First-principles data

Compound & Space group & Case & Method & Remark & Result \\
\hline
CH$_3$CH$_2$I* → C$_2$H$_5$* + I* on Rh(111) precovered with 1.3 hfac nm⁻² & - & 1.57 nm² cell, hfac: hexafluoroacetylacetonate & harmonic transition-state theory on rev-vdW-DF2 & this method missed its lab check on clean surfaces' barriers; further bonds break past the saddle & log₁₀ of the forward rate constant k$_f$ (s⁻¹) at 200 °C 10.7; log₁₀ of the forward rate constant k$_f$ (s⁻¹) at 300 °C 11.1; log₁₀ of the forward rate constant k$_f$ (s⁻¹) at 400 °C 11.4; log10 k$_b$ (s⁻¹ per site, unit coverages) at 300 °C 0.4 \\
m-ZrO$_2$ (-111) slab in vacuum (P21/c, 6 cation layers) & - & bare, doped with 1 Ta for Zr and 1 N for O per 44 Å² cell, dopants in the second cation layer & PBEsol on r2SCAN+rVV10 geometries & the same calculation in r2SCAN+rVV10 missed its lab check & segregation energy from the film center, negative if favorable -0.204 eV per Ta \\
amorphous In-Ga-Zn oxide (In:Ga:Zn = 1:3:6) & - & In atom (bonded to 4 O at 2.02 to 2.09 Å), defect-free, quenched sample 7 & HSE06 on r2SCAN geometries & such values missed their lab check, which had only other elements; a learned potential made the glass & ¹¹⁵In C_Q -140 MHz \\
non-crystalline In–Ga–Zn oxide with [In]:[Ga]:[Zn] = 5:1:6 & - & Zn atom (with a share of the trapped electrons; neighbours O at 1.96, 2.07 and 2.07 Å; nearest metal Zn at 2.75 Å; 1.81 Å from the defect) at an O vacancy with one H 3.3 Å away (charge -1; as H on metal; the missing O was bonded to 2 In and 2 Zn; the metals nearest to the vacant site are In at 1.6 Å, Zn at 1.8 Å, Zn at 2.0 Å, Zn at 2.3 Å and Zn at 3.6 Å) & r²SCAN & a learned potential made the glass; it may ionize in a larger cell; metals trap two of the electrons, and in HSE06 such forms are almost never as stable as charge +1 & additional s electron count in the atom's sphere compared with its defect-free value 0.06 \\
O$_3$ adsorbed on Ru(10-15) precovered with 1.2 chd per nm² & - & 1.69 nm² cell, chd: 1,3-cyclohexadiene & RPBE//rev-vdW-DF2 & the same calculation in rev-vdW-DF2 missed its lab check on clean surfaces; includes a transfer of charge that depends on the cell, and is probably overstated; an adsorbed state may be short-lived; only a state on top of the layer, and a chemisorbed one may have been missed; it may split as it lands & ΔE$_{ads}$ (negative for stable adsorption) -0.36 eV \\
diamond cubic Si & Fd-3m, No. 227 & Bi$_\text{Si}$-Pt$_\text{Si}$ complex, net spin 0 μB at charge +1 and 1 μB at charge 0 & HSE & the spin is unsure & (+/0) thermodynamic transition level above the valence band edge 0.52 eV; donor ionization energy (+/0) 0.62 eV \\
h-BN (monolayer, free-standing), defect: Nb_N & - & - & r2SCAN+rVV10 & the same atoms are lower as another defect; depends on the cell's size; not checked against measurements & formation energy when neutral (from bcc Nb and N2 gas) 10.89 eV \\
Si$_{0.5}$Ge$_{0.5}$(100), with OH on each dimer's Si and H on its Ge, on alternate sides of the row & - & band of the Ge-H stretch of GeH bonded to three Si (one mode per cell) at the reacting site before the step O-H* + HfCl4 → O-HfCl3* + HCl, 1.2 nm² cell & GGA-PBEsol & not checked against measurements; one random arrangement of the alloy; rough, from few k-points & infrared band strength per cell, summed over the two in-plane axes 65 km/mol \\
ZnO(10-10) (wurtzite), fluorinated, 11.9 F per square nanometre & - & surface Zn atom (bonded to 2 F and O, and to S of the adsorbate; 0.2 Å below the adsorbate-free surface's top heavy atom) beside intact adsorbed EtSH, coverage 0.75 per nm² & r2SCAN+rVV10 & the surface is metastable, as it has a lower form; a bond of the surface opens & length of the shortest zinc–fluorine bond 1.91 Å; distance from Zn to its farthest bonded F neighbor 1.97 Å; interatomic distance between bonded Zn and O atoms 1.93 Å; surface–adsorbate Zn–S bond length 2.33 Å \\
clean Ag(111) single-crystal surface & - & ordered monolayer of the phosphonic acid C6H6F9O3P (R-PO(OH)2 → RPO3H* + ½ H2, R = 1H,1H,2H,2H-perfluorohexyl), 3.47 molecules per nm², 1 per cell & rev-vdW-DF2 & - & number of gauche defects in the tails 0 per cell; mean count of surface attachment bonds 3 per molecule; mean bond length between adsorbate O and surface Ag 2.39 Å \\
elementary step CH$_2$NH$_2$* → CH$_2$NH* + H* at the Al/Ru-terminated (110) surface of RuAl & - & - & rev-vdW-DF2 & - & TS N···H distance (bond cleavage) 1.43 Å; imaginary frequency of the transition state (magnitude, rigid slab) 1131 cm⁻¹; net Bader charge on the adsorbate in the activated complex -0.19 e; zero-point energy contribution to the forward activation barrier -0.23 eV \\
bare ZrN(100) & - & ordered monolayer of the carboxylic acid C9H18O2 (R-COOH → RCOO* + ½ H2, R = octyl), 3.82 molecules per nm², 2 per cell & BEEF-vdW on rev-vdW-DF2 geometries & not checked against measurements & SAM formation energy per molecule vs the unfunctionalized surface and gas-phase precursor (negative if exothermic) -3.33 eV; work function of the unfunctionalized surface 2.70 eV \\
InGaZnO4 & P2/m & Al on Ga's site next to a vacancy of Ga, with its cations ordered, net spin 1 μB at charge 0 and 0 μB at charge -1 & DD-r2SCAN & one charge is never the lowest (negative U) & configuration coordinate displacement ΔQ for the 0/-1 transition 4.25 amu^½ Å; largest single-atom relaxation between charge states 0 and -1 0.36 Å \\
O vacancy near the interface of amorphous SiO$_2$ on one-layer MoS$_2$ & - & 5.1 Å into the amorphous SiO2 from interface 1, at a site bonded to 2 Si & HSE06+D3(BJ) & one site in one model; a metastable level; not converged with the cell's size; this method missed its lab check & defect level (+2/+1) above the valence band edge of monolayer MoS$_2$ 0.86 eV; (+2/+1) defect level below E$_C$ of 1L MoS$_2$ 1.26 eV; (+2/+1) charge transition level above the VBM of amorphous SiO$_2$ 3.59 eV; CTL (+2/+1) depth below the a-SiO$_2$ CBM 3.89 eV \\
wurtzite AlN & - & Fe$_\text{Al}$ defect, charge +1, spin 2, about C3v symmetry, nucleus: Al with 4 N at 1.89 Å, 5.01 Å from the atom with the most spin & HSE & - & ²⁷Al quadrupolar coupling constant 0.35 MHz; spin density integrated over the atom's Voronoi cell 0.002 electrons; N$_d$↑ − N$_d$↓ in the atom's PAW sphere 0.001 electrons \\
CH$_2$CHCH$_2$ adsorbate on delta-Ni$_2$Si(100) indexed with b < a < c, Ni termination, precovered with SiCl at 5.7 nm⁻² & - & 1.05 nm² cell & r2SCAN+rVV10//rev-vdW-DF2 & the same calculation in rev-vdW-DF2 missed its lab check on clean surfaces; the layer rearranges into a higher form than its reference, and a lower one may exist & formation energy (reference species: CH$_4$(g), H$_2$(g)) 2.77 eV; adsorption energy penalty vs. the clean surface (positive = weaker binding) 0.60 eV \\